- Na2TaNbO6 (space group Pmm2), 2 + 2 superlattice: r2SCAN electron effective mass m* 0.51 m_0
- LiTaO3 (space group R-3c): PBEsol (remark: doubtful) electron effective mass m* 0.62 m_0
- RbO (space group Immm): PBEsol electron effective mass m* 0.66 m_0
- rock-salt calcium telluride: SCAN electron effective mass m* 0.36 m_0
- Sc2GaAlO6 (space group R3): vdW-DF-cx electron effective mass m* 0.62 m_0
- ZnCdTe2 (space group P3m1), 4 + 4 superlattice: GLLB-SC electron effective mass m* 0.08 m_0
- ordered Al0.5Ga0.5P (space group P-4m2), 3/3 superlattice: revPBE electron effective mass m* 0.37 m_0
- Bi2ScAlO6 (space group R3m), 2/2 superlattice: PBEsol electron effective mass m* 0.41 m_0
- SbAsS2I2 (space group Pmc21), 4/4 superlattice: LDA electron effective mass m* 0.30 m_0
- Rb2Au6P2IBr (space group P3m1), 1 + 1 superlattice: PBE electron effective mass m* 0.14 m_0
- smithsonite (zinc carbonate) (space group R-3c): PBEsol electron effective mass m* 0.68 m_0
- SrBaHfSnO6 (space group P4mm), 1/1 superlattice: LDA electron effective mass m* 0.33 m_0
- GeSi2C3 (space group P63mc): PBEsol electron effective mass m* 0.44 m_0
- ordered SnS0.25Se0.75 (space group Pm): rev-vdW-DF2 electron effective mass m* 0.18 m_0
- ordered AlAs0.5P0.5 (space group P3m1), 4/4 superlattice: PBE electron effective mass m* 0.38 m_0
- ZnCdHg2S4 (space group Pm), 3/3 superlattice: PBEsol (remark: doubtful: the gap is so narrow that the bands may be inverted) electron effective mass m* 0.05 m_0
- tungsten trioxide (space group R-3c): r2SCAN (remark: doubtful) electron effective mass m* 0.28 m_0; vs measured: WO3 (P21/c): electron mass 0.9 m_e (298 K, approximate value)
- CuPt-ordered GaAlAs2 (space group R3m): mBJ electron effective mass m* 0.11 m_0
- Sr2Ca2As2O (space group I4/mmm), 1 + 1 superlattice: r2SCAN electron effective mass m* 0.33 m_0
- MgGeAs2 (space group I-42d): PBE electron effective mass m* 0.05 m_0
- BST50 (space group P4/mmm), 1/1 superlattice: GLLB-SC electron effective mass m* 0.75 m_0
- ZrSSe (space group I212121): PBE electron effective mass m* 0.97 m_0
- ordered Sn0.5Si0.5O2 (space group Pmn21): PBEsol electron effective mass m* 0.30 m_0
- In2AlGaSSe3 (space group P3m1), 2/2 superlattice: PBE+D3(BJ) electron effective mass m* 0.16 m_0
- MgSn2I3Br3 (space group P31m), 1/1 superlattice: LDA electron effective mass m* 0.30 m_0
- In2Al2SbAs2P (space group Pmm2), 2/2 superlattice: PBE (remark: doubtful: the gap is so narrow that the bands may be inverted) electron effective mass m* 0.05 m_0
- HgZnSSe (space group P3m1): PBEsol (remark: doubtful: the gap is so narrow that the bands may be inverted) electron effective mass m* 0.03 m_0
- tungsten sulfoselenide (space group P-6m2), 4/4 superlattice: GFN1-xTB (tight binding) electron effective mass m* 0.83 m_0
- TiSnSe2S2 (space group P3m1), 2/2 superlattice: GLLB-SC electron effective mass m* 0.76 m_0
- ZnCdC2O6 (space group R-3), 1 + 1 superlattice: PBEsol electron effective mass m* 0.72 m_0
- ordered ZnS0.5Se0.5 (space group P-4m2): PBE electron effective mass m* 0.14 m_0
- Ba2F2BrCl (space group P4mm), 1/1 superlattice: PBE+SOC electron effective mass m* 0.58 m_0